DFT results

compound  symmetry  case  functional  remark  top optical phonon [cm-1]
rock salt yttrium arsenide  -  -  DFT (PBE)  without LO-TO splitting  177
Pd2Si  Fm-3m  +1% biaxial strain in the (001) plane  BLYP  without LO-TO splitting  266